First-principles data

elemental silicon-I, (Bi_Si–Au_Si) defect complex, charge +1, spin 3/2, about C3v symmetry, nucleus: Au with 3 Si at 2.41 Å and 1 Bi at 2.75 Å, part of the defect and with the most spin; HSE (remark: the ground state is unsure); net spin on the atom (in its Voronoi cell): 0.465 electrons; net s spin on the atom (in its PAW sphere): 0.013 electrons; net p spin on the atom (in its PAW sphere): 0.202 electrons; net d spin on the atom (in its PAW sphere): 0.100 electrons
rutile-type TiO₂ with 4 Mg and 8 Sb substituted on the Ti sublattice per 12-formula-unit cell, minimum-energy configuration among those sampled, fully optimized, P42/mnm symmetry, axes as in undistorted rutile, ordered a ≤ b; GGA-PBEsol (remark: not checked against measurements); lattice constant a: 4.681 Å; lattice constant b: 4.681 Å; lattice constant c: 3.105 Å; volume per formula unit: 34.02 Å³
4H-carborundum, Ir_Si, 4H polytype, charge 0, spin 1/2, on the hexagonal site of Si, about Cs symmetry, nucleus: Si with 4 C at 1.88 to 1.89 Å, 3.11 Å from the atom with the most spin; PBEsol on HSE06 geometries; net spin on the atom (in its Voronoi cell): 0.023 electrons
(0001) face of beta-Si₃N₄ carrying 6.0 NH₂ sites and 6.0 NH sites per nm², band of the twist of NH2 bonded to Hf and Si (mixed with the rock of NH2 bonded to Hf and Si; the lower in wavenumber of 2 such; one mode per cell) at the reacting site after the step N-HfCl2(NH2)* + NH3 → N-HfCl(NH2)2* + HCl (earlier: HfCl4 binds at N-H and loses Cl as HCl, then NH3 replaces the grafted group's Cl with NH2, releasing HCl), lateral cell size 1.5 nm²; GGA-PBEsol (remark: such values missed their lab check in r2SCAN+rVV10; the product may have lower forms); harmonic wavenumber: 920 cm-1
monoclinic HfO₂, space group P21/c, with Mg on 6.25% and Mo on 6.25% of cation sites, relaxed lattice parameters and positions (zero stress), one Hf₂₈Mg₂Mo₂O₆₄ SQS, no configurational averaging; HSE (remark: not checked against measurements); shortest edge of the pseudocubic cell: 5.108 Å; middle edge of the pseudocubic cell: 5.149 Å; longest edge of the pseudocubic cell: 5.295 Å
hexagonal germanium(IV) oxide, W_Ge; HSE (remark: spin-orbit coupling matters here, and is left out; less sure for a partly filled d or f shell; the host's gap may be too narrow); transition level below conduction band (+2/+1): 2.29 eV; transition level below conduction band (+1/0): 0.76 eV
an extra Pd atom in amorphous HfO2, mean over cells' lowest sites; PBEsol on r²SCAN geometries (remark: not checked against measurements; a learned potential made the glass; an electronic state is unsure); transition level above valence band (0/-1): 3.44 eV
ordered Ga₀.₂₅Al₀.₇₅P (space group P4̄3m), Cd_Al, ordered alloy; HSE (remark: not converged with the cell's size; not checked against measurements); transition level above valence band (0/-1): 0.20 eV; transition level below conduction band (0/-1): 2.10 eV
β-Ga₂O₃(010), hydroxylated, terminal OH 5.8 nm⁻², bridging OH 5.8 nm⁻², reaction OH* + H2S → SH* + H2O (surface group's replacement), 1.37 nm² slab cell; r²SCAN+rVV10; Bader charge of the reacting Ga atom at the transition state: 1.97 e; Bader charge of the reacting O atom at the transition state: -1.23 e; Bader charge of the reacting S atom at the transition state: -0.37 e; Bader charge of the reacting H atom at the transition state: 0.39 e
diamond-cubic germanium (space group Fd3̄m), (V_Ge–P_Ge) defect complex, at the measured lattice, charge 0, spin 1/2, about Cs symmetry, nucleus: Ge with 4 Ge at 2.44 to 2.47 Å, 4.18 Å from the atom with the most spin, mean of 2 alike; HSE (remark: probably depends on the cell's size; sensitive to the k-mesh); net spin on the atom (in its Voronoi cell): 0.039 electrons; net s spin on the atom (in its PAW sphere): 0.002 electrons; net p spin on the atom (in its PAW sphere): 0.022 electrons; net d spin on the atom (in its PAW sphere): 0.001 electrons
a Si dangling bond (backed by two Si and one O) near the interface of HfO2/SiO2 on Si(001) (model 2), 0.5 Å into the Si from interface 1, the upper (001) face of Si against SiO2, total charge 0, reaction: Si• + H2O → Si-OH + H; r²SCAN (remark: one path at one site in one model; the released atom ends up bonded, not free; not checked against measurements); forward barrier: 0.38 eV; reverse barrier: 2.07 eV; reaction energy (final less initial state): -1.69 eV
zircon (ZrSiO₄), (V_O–V_O) defect complex, charge -1, spin 1/2, about C2 symmetry, nucleus: O with 1 Si at 1.63 Å and 2 Zr at 2.14 to 2.27 Å, 4.03 Å from the atom with the most spin, mean of 2 alike; HSE (remark: this charge is never the stable one); isotropic ¹⁷O hyperfine coupling a: -2.09 MHz; axial ¹⁷O hyperfine coupling b (A∥ = a + 2b): -0.35 MHz; net spin on the atom (in its Voronoi cell): 0.004 electrons; net p spin on the atom (in its PAW sphere): 0.001 electrons
interstitial C near the interface of nitrided SiO2 on the polar faces of 4H-SiC, 5.9 Å into the 4H-SiC from interface 1, the Si face, (0001), of 4H-SiC against nitrided SiO2, bonded to 1 C + 2 Si at charge +2, bonded to 1 C + 3 Si at charge -2; HSE (remark: one site in one model; its rebonding leaves an atom further out short of a bond; this method missed its lab check); isotropic C-13 hyperfine coupling of the atom with the most spin (charge state -1): 32.1 MHz
Re at an Ta site in a-Cu₅₀Ta₅₀, mean value over the sites sampled; RPBE on r²SCAN geometries (remark: the same calculation in r2SCAN missed its lab check; a learned potential made the glass; only 1 site gave a value; sites were chosen for an easy hop of the host's atom); activation energy of the vacancy hop relative to Ta's own (barrier difference less binding): 1.40 eV
α-cristobalite SiO2(101) with 4.9 single silanols per nm², band of the Si-O stretch of O bonded to Si and Y (the higher in wavenumber of 2 such; one mode per cell) at the reacting site after the step Y-O-H* + HfCl4 → Y-O-HfCl3* + HCl (earlier: YCp3 binds at O-H and loses Cp as CpH, then H2O replaces the grafted group's Cp with OH, releasing CpH (twice)), 1.6 nm² cell; GGA-PBEsol (remark: another conformer than in r2SCAN+rVV10; one OH had gained or lost an atom beforehand, which the equation doesn't show; the product may have lower forms); mean length of the stretching bonds: 1.596 Å
glassy La₂O₃, reaction La-O + NH3 → La-NH2 + H-O of one molecule with one La-O bond, one site picked for a low TS, d(La–O) = 2.55 Å, CN(attacked La) = 6 O, CN(leaving O) = 4 La, ∠La–O–La = 89°, 94°, 122° to the bond; r²SCAN+rVV10 (remark: barely checked against measurements; a learned potential made the glass; other bonds change too; probably about 0.2 eV too low, to judge by coupled cluster on molecules; the search is unsure in glasses with a metal; next to no barrier is left with zero-point energy; the attacked bond doesn't fully break); activation barrier (from the molecule's lowest state beside the bond): 0.09 eV
tetragonal strontium titanium trioxide (space group I4/mcm), Cr_Ti, M_tot = 0 μ_B at q = +2, M_tot = 1 μ_B at q = +1; HSE (remark: the same atoms are lower as another defect; depends on the cell's size; may include a distortion of the host itself; such values missed their lab check); emission width at 0 K (electron capture at charge +2): 0.54 eV
clean Al(111), surface Al atom (bonded to 7 Al, and to Cl and Ti of the adsorbate; 0.2 Å above the adsorbate-free surface's top heavy atom) beside the adsorbed product of the step TiCl4 → TiCl3* + Cl*, adsorption density 0.91 nm⁻²; r²SCAN on r²SCAN+rVV10 geometries (remark: the product may have lower forms); Bader charge of Al (ground state): 0.43 e; Bader charge of Al (with the core hole, counting its charge): -0.79 e
a free-standing (100) film of 6 cation layers cut from antipolar orthorhombic (Pbca) HfO2, indexed on a 10.0 × 5.2 × 5.0 Å cell, with 1 × (O replaced by 2 F) on each face per 26 Å² cell; HSE06 on r²SCAN+rVV10 geometries (remark: not checked against measurements; the bare film is only metastable); energy change from the bare film (per O replaced by 2 F, taking up HF and giving off H2O, negative if favorable): -2.506 eV; change in ionisation energy from the bare film (from the bulk band edge, mean of both faces): 1.33 eV
elementary reaction Ta(CH₃)₃(NH)Cl₂* + H* → Ta(CH₃)₂(NH)Cl₂* + CH₄* on ε-TaN(101̄1) with N termination; rev-vdW-DF2 (remark: this method puts whole depositions too far uphill); reaction energy (each species adsorbed separately): -0.93 eV
wurtzite GaN with Sr on 8.33% of the cation sites and Zr on 8.33% of the cation sites, stress-free, one quasi-random Ga40Sr4Zr4N48 cell; HSE (remark: not checked against measurements); longitudinal sound speed along c at open circuit: 7.17 km/s
amorphous mixed oxide of indium, gallium and zinc in the atomic proportions 10:1:1, In atom (bonded to 6 O at 2.07 to 2.29 Å), sample 6, generated by quenching, no defect introduced; r²SCAN with semicore states (remark: such values missed their lab check, which had only other elements; a learned potential made the glass); quadrupole coupling C_Q of ¹¹⁵In: -172 MHz
an O vacancy with added H and F near the interface of amorphous SiO2 on amorphous InGaZnO4, 3.3 Å into the amorphous InGaZnO4 from interface 1; HSE (remark: one site in one model; shallow levels aren't counted); stable charge across the gap of amorphous InGaZnO4: 2 e
Mn at the Ru(0001)/bcc Ta(110) coincidence interface, one solute per 0.76 nm² of interface, lattice-matched at 6:5 surface cells with a 19.5° twist, mismatch strain of 0.2% and -1.8% taken up by Ta; GGA-PBEsol (remark: the same calculation in r2SCAN missed its lab check; an idealized interface, with no sites tried inside the Ta; the conductor would break within itself first); Rice-Wang change in the work of separation per solute atom (negative if embrittling) (solute on the Ru fracture surface): -0.04 eV
CH₃CH(CH₃)NH(a) → CH₃CH(CH₃)N(a) + H(a) on the Al-terminated (100) face of NiAl; harmonic transition-state theory on RPBE//rev-vdW-DF2; log10 of the forward rate constant in s⁻¹ (200 °C): 1.8; log10 of the forward rate constant in s⁻¹ (300 °C): 3.9; log10 of the forward rate constant in s⁻¹ (400 °C): 5.3; log10 of the backward rate constant in s⁻¹ (300 °C, per site at unit coverages): 5.0
wurtzite ZnO (space group P63mc), Sb on Zn's site, net spin 0 μB at charge +3 and 1 μB at charge +2, in a metastable form at charge +2; HISS (remark: one charge is never the lowest (negative U); this method missed its lab check); transition level above valence band (+3/+2): 2.53 eV; transition level below conduction band (+3/+2): 0.93 eV
Zr-O hydrolysis step in acidic wet etching of ZrO₂ (modeled by the Zr(OH)₃-OZr(OH)₃ cluster) with aqueous H₃O⁺, hydrolytic pathway, 1 M etchant, 3 added explicit waters; LC-ωPBE-D3(BJ)/SMD//B3LYP-D4 (remark: this method missed its lab check; the change with temperature is unreliable; the metal has fewer neighbors than in many solids, so may react far more easily than its film; the metal may hold too few waters; ωB97M-V's barriers on metals are below measured ones; forms with a further bridge, which can be much lower, were left out); log10 of the Eyring rate per bond in s⁻¹ (80 °C, 1 mol/L of etchant): 5.1; log10 of the Eyring rate per bond in s⁻¹ (160 °C, 1 mol/L of etchant): 6.4
fluorinated anatase TiO₂(101) with 5.2 terminal and 5.2 bridging F per nm², after replacement of 3.4 O per nm² by 2 F each, lateral cell area of 1.16 nm²; r²SCAN+rVV10 (remark: a rebuilt layer, which a real surface needn't reach); number of broken back bonds in the cell: 6
Al_Zn-doped cubic ZnS (F-43m) at 6.25% Zn-site occupancy (1.6×10^21 cm^-3), regularly spaced neutral dopants, constrained to the pristine r2SCAN cell, no SO coupling; r²SCAN (remark: not checked against measurements); Fermi level above the conduction band edge (undoped host with as many electrons in rigid bands): 1.178 eV; density of states at the Fermi level (undoped host with as many electrons in rigid bands): 8.2e+21 per eV per cm³
hydroxylated (111) surface of bixbyite-type Y₂O₃ with a bridging OH coverage of 3.1 nm⁻², C atom (in C2H5S; bonded to 3 H and C) of reacted EtSH (split into C2H5S (on Y) and H (on O)), adsorption density 0.52 nm⁻²; PBEsol ΔSCF on r²SCAN+rVV10 geometries (remark: its lab check passed, but had no case like this; other products may be lower); core-level C 1s binding energy (from the vacuum level of the adsorbate-free surface, calibrated to one measured line): 289.11 eV
RuCl(CO)₃ + CH₃Cl abstraction channel of the gas-phase RuCl₂(CO)₃ + CH₃ reaction; PW6B95-D3(BJ)//ωB97X-D3(BJ) (remark: the same calculation in ωB97M-V missed its lab check on transition metals' reaction enthalpies); reaction enthalpy at 298 K: -65.9 kJ/mol
zincblende zinc monosulfide, Sc_Zn, charge +1, atom: Zn with 4 S at 2.31 to 2.38 Å, 3.9 Å from the defect; HSE06 ΔSCF on r²SCAN geometries (remark: such values missed their lab check, which had only other elements); core-level Zn 2p binding-energy shift (relative to the perfect crystal): 0.44 eV